SevenNet-0+D3(BJ) (machine-learned potential) predicts that RuTiPb2O6 [Pm, no. 6] (remark: doubtful: the cell and its end members may not have kept one structure) has an E_mix (ref. PbRuO3 and PbTiO3, both P21/m) of 3.901 meV per atom.